Crystal, Symmetry, Case, Functional, Shear component of the Cauchy stress at an imposed shear strain of 1.4% [GPa], Shear component of the Cauchy stress at an imposed shear strain of 3.5% [GPa], Shear component of the Cauchy stress at an imposed shear strain of 7% [GPa], Shear component of the Cauchy stress at an imposed shear strain of 10.5% [GPa], Shear component of the Cauchy stress at an imposed shear strain of 14% [GPa], Shear component of the Cauchy stress at an imposed shear strain of 17.5% [GPa]
AlN, No. 186, "wurtzite phase, under pure shear stress on the (0001) plane in the [1-100] direction", PBEsol, 1.55, 3.86, 7.51, 10.8, 13.5, 15.7
Si, No. 227, "under (111)[-1-12] shear, all other stress components relaxed", PBEsol, 0.77, 1.95, 4.02, 6.08, 8.06, 9.61